With DFT-PBEsol, we obtain for GeSi5 (space group C2) a theoretical width of the largest electronic gap close to EF of 0.351 eV and a theoretical E_LUMO − E_HOMO of 0.351 eV.
Calculations on a Pt_Ge center in A15 triniobium germanide (space group Pm-3n) (1 of 8 replaced) with AM05 (remark: doubtful: it includes the strain energy of another functional's geometry) yield a ΔE_sub of -0.42 eV.
Calculations on the (110) surface of Co2Pt3 (space group I4/mmm) (5.7 Å film) with DFT-PBEsol yield a vacuum work function of 5.36 eV.
Calculations on an Ag_Nb center in Nb4N5 (space group I4/m) (1 of 16 replaced) with DFT-PBEsol yield a mean density of states in a window of roughly ±0.4 eV centred on EF of 0.201 states/eV per atom.
Calculations on ScHf3Al8 (space group P3m1) with SCAN yield a mean density of states in a window of roughly ±0.4 eV centred on EF of 0.391 states/eV per atom.
With PET-OMat-S (machine-learned potential), we obtain for TaW2MoN4 (space group P-6m2) an E_f of -0.53 eV per atom.
Calculations on a (110) surface slab of KNa2P (~8 Å thick, indexed on the ordered crystal's axes, outermost Na replaced by Ag) with PBEsol+D3(BJ) yield a vacuum work function of 3.38 eV.
Calculations on CaMgGe (space group P31m) with r2SCAN+rVV10 yield a theoretical E_LUMO − E_HOMO of 0.077 eV.
Calculations on the (100) surface of ThNCl (space group P4/nmm) (12.1 Å film) with DFT-PBEsol yield an IP of 4.55 eV.
With AM05, we obtain for Ca2GaAl2 (space group C2/m) a mean density of states in a window of roughly ±0.4 eV centred on EF of 0.473 states/eV per atom.
With DFT-HSE06, we obtain for a V_Mg^× center (14-fold site) in Mg8LaAg4 (space group I4/mmm) (cell size N_atoms = 52) a mean density of states in a window of roughly ±0.4 eV centred on EF of 0.434 states/eV per atom.
Calculations on the (010) surface of HfGeO4 (hafnium germanate) (space group Cmmm) (slab thickness = 13.3 Å) with HSE06@PBE yield an IP of 8.67 eV.